Formula; Symmetry; Case; Method; Refractive index at 589 nm with excitons; lab value
rhombohedral Ba2BiTaO6; -; -; HSE06+BSE; 2.453; -
hexagonal KNaS; P6_3/mmc; -; HSE06+BSE; 2.274; -
CsBaBr3; R-3c; -; HSE06+BSE; 1.842; -
monoclinic ordered Ge0.25Si0.75O2; C2/m; in the SnSi3O8 lattice; HSE06+BSE; 1.885; -
rock-salt SrO; Fm-3m; -1.6% uniaxial strain along [111]; HSE06+BSE; 2.078; unstrained SrO (rock-salt, Fm-3m): refractive index 1.88 (at 535 nm)
monoclinic BaSrScSbO6; Cm; -; HSE06+BSE; 2.108; -
cubic calcium metasilicate perovskite; Pm-3m; under biaxial strain of +4.5% in the (110) plane; HSE06+BSE; 1.968; unstrained CaSiO3 (wollastonite, P-1): refractive index 1.632 (at 589 nm, single listed value)
BiSbO3; Pna21; -; HSE06+BSE; 2.478; -
trigonal Li3F2Cl; P-3m1; -; HSE06+BSE; 1.686; -
Mg2BeS3; Cc; -; HSE06+BSE; 2.361; -
rhombohedral ordered MgSe0.25Te0.75; R3m; under biaxial strain of -0.8% in the (0001) plane; G0W0+BSE; 2.415; -
H4PbNCl3; R3; +2.25% shear strain between [1-100] and [0001]; HSE06+BSE; 2.264; -
tetragonal CdHfN2; I-42d; -; HSE06+BSE; 2.678; -
rhombohedral ordered Sr0.5Ca0.5O; R-3m; under biaxial strain of -1.5% in the (11-20) plane; HSE06+BSE; 2.032; -
zinc-blende gallium nitride; F-43m; -; HSE06+BSE; 2.511; refractive index 2.5 (zincblende, at 413 nm)
rhombohedral calcium stannate; R-3; under biaxial strain of +2% in the (0001) plane; HSE06+BSE; 2.047; -